DFT results

DFT-HSE06 run on monoclinic K2ZnZrS4 (space group P2/m, No. 10) finished: mean distance from the Zn site to its 6 nearest neighbours = 2.625 Å
DFT-HSE06 run on monoclinic ordered Mg0.25Zn0.75S (space group C2/m, No. 12) finished: mean distance from the Zn site to its 6 nearest neighbours = 2.547 Å
DFT-r2SCAN run on monoclinic Zn5MgS6 (space group C2/m, No. 12) finished: mean distance from the Zn site to its 6 nearest neighbours = 2.540 Å